First-principles data

1. TiPd4Al3 (space group R-3m): EAM (force field) cell volume per atom 16 Å^3/atom
2. In2Ga2BAs5 (space group R3m): PBEsol cell volume per atom 23 Å^3/atom